Calculated properties

Calculations on Ge3Si (P3m1) (+1.2% biaxial strain in the (0001) plane) with GFN1-xTB (tight binding) yield a strain energy of 3.234 meV per atom and an average in-plane stress (tensile positive) of 1.785 GPa.
Calculations on cuprous oxide (Pn-3m, No. 224) (biaxial ε_∥ = -1.2%, (001) plane) with rigid-ion Morse (force field) yield a strain energy of -0.285 meV per atom and an average in-plane stress (tensile positive) of 0.283 GPa.
With MACE-MPA-0 (machine-learned potential), we obtain for ordered Sn0.2Si0.8C (P3m1, No. 156) (biaxial ε_∥ = +0.75%, (0001) plane) a strain energy of 1.804 meV per atom and an average in-plane stress (tensile positive) of 3.256 GPa.
With PET-OMat-S (machine-learned potential), we obtain for MnP-type PdSn (biaxial ε_∥ = +2%, (100) plane) a strain energy of 2.181 meV per atom and an average in-plane stress (tensile positive) of 0.750 GPa.
With MACE-MPA-0 (machine-learned potential), we obtain for Cd3In2SiO8 (Cm, No. 8) (ε_biax = +2% in the (100) plane, all other strains zero) a strain energy of 7.524 meV per atom and an average in-plane stress (tensile positive) of 4.217 GPa.
With PBEsol, we obtain for Ga6P2AsSb3 (P3m1, No. 156) (+3% [0001]/[11-20] shear strain) a strain energy of 2.243 meV per atom and a stress in shear of 0.975 GPa.
With LDA, we obtain for CuAu-ordered AlGaAs2 (P-4m2) (+1% uniaxial strain along [100], other dimensions held) a strain energy of 0.932 meV per atom and a σ (uniaxial, tension positive) of 1.379 GPa.
With PET-OMAD-S (machine-learned potential), we obtain for ordered Si0.5Ge0.125Sn0.375 (Cmm2, No. 35) (biaxial ε_∥ = -0.8%, (001) plane) a strain energy of 0.832 meV per atom and an average in-plane stress (tensile positive) of -0.696 GPa.
With r2SCAN, we obtain for ordered KCl0.5Br0.5 (R-3m, No. 166) (biaxial ε_∥ = +1%, (0001) plane) a strain energy of 0.377 meV per atom and an average in-plane stress (tensile positive) of 0.237 GPa.
With PET-OMAD-S (machine-learned potential), we obtain for ordered CdSe0.25Te0.75 (P3m1, No. 156) (biaxial ε_∥ = -1%, (0001) plane) a strain energy of 1.481 meV per atom and an average in-plane stress (tensile positive) of -0.738 GPa.
Calculations on InAlAsSb (Pmm2, No. 25) (ε_biax = +3% in the (100) plane, all other strains zero) with PET-OMAD-S (machine-learned potential) yield a strain energy of 18.50 meV per atom and an average in-plane stress (tensile positive) of 3.258 GPa.
Calculations on LuSc3Ga2Al2O12 (R3, No. 146) (uniaxial strain ε = +1.2% along [0001]) with PBE yield a strain energy of 0.914 meV per atom and a σ (uniaxial, tension positive) of 2.297 GPa.
With PBEsol, we obtain for Li2AgHF2 (P-3m1, No. 164) (ε_biax = +3% in the (0001) plane, all other strains zero) a strain energy of 5.640 meV per atom and an average in-plane stress (tensile positive) of 3.494 GPa.
With LDA, we obtain for SnGe2SiO8 (Cmmm, No. 65) (-1.5% uniaxial deformation along [100], cell otherwise fixed) a strain energy of 3.532 meV per atom and a σ (uniaxial, tension positive) of -8.061 GPa.
Calculations on NiPb3P4 (I-42m, No. 121) (biaxial ε_∥ = -2%, (100) plane) with MACE-MPA-0 (machine-learned potential) yield a strain energy of 1.514 meV per atom and an average in-plane stress (tensile positive) of -0.504 GPa.
Calculations on Al4P2AsSb (P-42m, No. 111) (uniaxial strain ε = -3.6% along [110]) with PBE yield a strain energy of 10.76 meV per atom and a σ (uniaxial, tension positive) of -4.068 GPa.